Simulation summary

[HISS] delafossite silver aluminate in R-3m: onset energy of strong light absorption (abs. coeff. 10/μm) = 5.000 eV, optical reflectivity at a wavelength of 589 nm = 13.07 %, real part of the complex refractive index at 589 nm = 2.133, extinction coefficient κ (λ = 589 nm) = 0.000, real part of the complex refractive index at 193 nm = 2.461, extinction coefficient κ (λ = 193 nm) = 1.999
[GGA-PBEsol] GeSe2SnTe2 in P1: onset energy of strong light absorption (abs. coeff. 10/μm) = 1.268 eV, optical reflectivity at a wavelength of 589 nm = 34.86 %, real part of the complex refractive index at 589 nm = 3.106, extinction coefficient κ (λ = 589 nm) = 1.488, real part of the complex refractive index at 193 nm = 1.397, extinction coefficient κ (λ = 193 nm) = 1.868
[TPSSh] GeN4Y2Zn in Fmm2: onset energy of strong light absorption (abs. coeff. 10/μm) = 3.328 eV, optical reflectivity at a wavelength of 589 nm = 20.25 %, real part of the complex refractive index at 589 nm = 2.637, extinction coefficient κ (λ = 589 nm) = 0.001, real part of the complex refractive index at 193 nm = 2.087, extinction coefficient κ (λ = 193 nm) = 1.592
[GGA-PBEsol] InGa3S6 in P1: onset energy of strong light absorption (abs. coeff. 10/μm) = 2.954 eV, optical reflectivity at a wavelength of 589 nm = 24.93 %, real part of the complex refractive index at 589 nm = 2.993, extinction coefficient κ (λ = 589 nm) = 0.051, real part of the complex refractive index at 193 nm = 2.230, extinction coefficient κ (λ = 193 nm) = 2.100
[GGA-PBEsol] Cu2ZnTiS4 in Pmn21: onset energy of strong light absorption (abs. coeff. 10/μm) = 1.454 eV, optical reflectivity at a wavelength of 589 nm = 37.93 %, real part of the complex refractive index at 589 nm = 3.457, extinction coefficient κ (λ = 589 nm) = 1.553, real part of the complex refractive index at 193 nm = 1.907, extinction coefficient κ (λ = 193 nm) = 1.302
[GGA-PBEsol] BMgO3Rb in P213, neutral oxygen vacancy, 24-site supercell: onset energy of strong light absorption (abs. coeff. 10/μm) = 2.998 eV, optical reflectivity at a wavelength of 589 nm = 8.310 %, real part of the complex refractive index at 589 nm = 1.810, extinction coefficient κ (λ = 589 nm) = 0.000, real part of the complex refractive index at 193 nm = 1.875, extinction coefficient κ (λ = 193 nm) = 0.303
[GGA-PBEsol] Be2SeTe in I-42d: onset energy of strong light absorption (abs. coeff. 10/μm) = 3.868 eV, optical reflectivity at a wavelength of 589 nm = 24.15 %, real part of the complex refractive index at 589 nm = 2.932, extinction coefficient κ (λ = 589 nm) = 0.000, real part of the complex refractive index at 193 nm = 2.104, extinction coefficient κ (λ = 193 nm) = 3.038
[HSE06] AsN3O2Si4 in P1: onset energy of strong light absorption (abs. coeff. 10/μm) = 5.187 eV, optical reflectivity at a wavelength of 589 nm = 11.66 %, real part of the complex refractive index at 589 nm = 2.037, extinction coefficient κ (λ = 589 nm) = 0.000, real part of the complex refractive index at 193 nm = 2.616, extinction coefficient κ (λ = 193 nm) = 0.568
[GGA-PBEsol] CuLi5O4 in C2/m: onset energy of strong light absorption (abs. coeff. 10/μm) = 1.580 eV, optical reflectivity at a wavelength of 589 nm = 27.19 %, real part of the complex refractive index at 589 nm = 2.033, extinction coefficient κ (λ = 589 nm) = 1.403, real part of the complex refractive index at 193 nm = 1.492, extinction coefficient κ (λ = 193 nm) = 0.744
[TASK] As2Na5Rb in P3m1: onset energy of strong light absorption (abs. coeff. 10/μm) = 2.823 eV, optical reflectivity at a wavelength of 589 nm = 17.65 %, real part of the complex refractive index at 589 nm = 2.436, extinction coefficient κ (λ = 589 nm) = 0.162, real part of the complex refractive index at 193 nm = 1.583, extinction coefficient κ (λ = 193 nm) = 1.379
[LC-ωPBE] beta-zinc pyrovanadate: onset energy of strong light absorption (abs. coeff. 10/μm) = 8.801 eV, optical reflectivity at a wavelength of 589 nm = 8.428 %, real part of the complex refractive index at 589 nm = 1.818, extinction coefficient κ (λ = 589 nm) = 0.000, real part of the complex refractive index at 193 nm = 2.019, extinction coefficient κ (λ = 193 nm) = 0.000
[GGA-PBEsol] Se4SnZn2 in P-42m: onset energy of strong light absorption (abs. coeff. 10/μm) = 1.812 eV, optical reflectivity at a wavelength of 589 nm = 29.88 %, real part of the complex refractive index at 589 nm = 3.248, extinction coefficient κ (λ = 589 nm) = 0.693, real part of the complex refractive index at 193 nm = 1.915, extinction coefficient κ (λ = 193 nm) = 2.341
[TASK] Cu2HgSe2SiTe2 in Aem2: onset energy of strong light absorption (abs. coeff. 10/μm) = 1.716 eV, optical reflectivity at a wavelength of 589 nm = 34.21 %, real part of the complex refractive index at 589 nm = 3.162, extinction coefficient κ (λ = 589 nm) = 1.379, real part of the complex refractive index at 193 nm = 2.119, extinction coefficient κ (λ = 193 nm) = 1.596
[HSE06] ZnCdSn2O6 in R32: onset energy of strong light absorption (abs. coeff. 10/μm) = 4.428 eV, optical reflectivity at a wavelength of 589 nm = 10.53 %, real part of the complex refractive index at 589 nm = 1.960, extinction coefficient κ (λ = 589 nm) = 0.000, real part of the complex refractive index at 193 nm = 2.138, extinction coefficient κ (λ = 193 nm) = 0.341
[mTASK] Cu2Ga2S2Se3Zn in Cm: onset energy of strong light absorption (abs. coeff. 10/μm) = 2.736 eV, optical reflectivity at a wavelength of 589 nm = 22.52 %, real part of the complex refractive index at 589 nm = 2.786, extinction coefficient κ (λ = 589 nm) = 0.222, real part of the complex refractive index at 193 nm = 2.450, extinction coefficient κ (λ = 193 nm) = 1.302
[r²SCAN+D3(BJ)] S3Sb2Si2Te3 in P1: onset energy of strong light absorption (abs. coeff. 10/μm) = 1.692 eV, optical reflectivity at a wavelength of 589 nm = 43.89 %, real part of the complex refractive index at 589 nm = 4.463, real part of the complex refractive index at 193 nm = 1.645, extinction coefficient κ (λ = 193 nm) = 1.876
[MS1] LaLuN4O2Ta2 in Fmm2: onset energy of strong light absorption (abs. coeff. 10/μm) = 1.973 eV, optical reflectivity at a wavelength of 589 nm = 33.81 %, real part of the complex refractive index at 589 nm = 3.662, extinction coefficient κ (λ = 589 nm) = 0.628, real part of the complex refractive index at 193 nm = 2.187, extinction coefficient κ (λ = 193 nm) = 1.327
[r²SCAN] CuAlF6 in R-3: onset energy of strong light absorption (abs. coeff. 10/μm) = 2.067 eV, optical reflectivity at a wavelength of 589 nm = 20.64 %, real part of the complex refractive index at 589 nm = 2.520, extinction coefficient κ (λ = 589 nm) = 0.558, real part of the complex refractive index at 193 nm = 1.061, extinction coefficient κ (λ = 193 nm) = 0.041
[r²SCAN0] Au3CsRb2Sb2 in C2/m: onset energy of strong light absorption (abs. coeff. 10/μm) = 2.830 eV, optical reflectivity at a wavelength of 589 nm = 27.41 %, real part of the complex refractive index at 589 nm = 3.197, extinction coefficient κ (λ = 589 nm) = 0.000, real part of the complex refractive index at 193 nm = 1.230, extinction coefficient κ (λ = 193 nm) = 1.660
[r²SCAN] Mg4Se3Te in Pm-3m: onset energy of strong light absorption (abs. coeff. 10/μm) = 3.804 eV, optical reflectivity at a wavelength of 589 nm = 21.10 %, real part of the complex refractive index at 589 nm = 2.699, extinction coefficient κ (λ = 589 nm) = 0.005, real part of the complex refractive index at 193 nm = 2.284, extinction coefficient κ (λ = 193 nm) = 1.951
[BEEF-vdW] La2SSe2 in Cmcm: onset energy of strong light absorption (abs. coeff. 10/μm) = 2.348 eV, optical reflectivity at a wavelength of 589 nm = 30.05 %, real part of the complex refractive index at 589 nm = 3.408, extinction coefficient κ (λ = 589 nm) = 0.235, real part of the complex refractive index at 193 nm = 1.860, extinction coefficient κ (λ = 193 nm) = 1.988
[HSE06] GaInS3 in Cc: onset energy of strong light absorption (abs. coeff. 10/μm) = 4.062 eV, optical reflectivity at a wavelength of 589 nm = 16.36 %, real part of the complex refractive index at 589 nm = 2.358, extinction coefficient κ (λ = 589 nm) = 0.000, real part of the complex refractive index at 193 nm = 2.477, extinction coefficient κ (λ = 193 nm) = 1.300
[GGA-PBEsol] carbon in Fd-3m: onset energy of strong light absorption (abs. coeff. 10/μm) = 5.624 eV, optical reflectivity at a wavelength of 589 nm = 17.74 %, real part of the complex refractive index at 589 nm = 2.456, extinction coefficient κ (λ = 589 nm) = 0.000, real part of the complex refractive index at 193 nm = 3.027, extinction coefficient κ (λ = 193 nm) = 0.332 [lab value: refractive index 2.42 (diamond, at 514.5 nm)]
[GGA-PBEsol] Sc2SiGeO7 in Imma: onset energy of strong light absorption (abs. coeff. 10/μm) = 4.651 eV, optical reflectivity at a wavelength of 589 nm = 14.63 %, real part of the complex refractive index at 589 nm = 2.239, extinction coefficient κ (λ = 589 nm) = 0.000, real part of the complex refractive index at 193 nm = 2.408, extinction coefficient κ (λ = 193 nm) = 1.218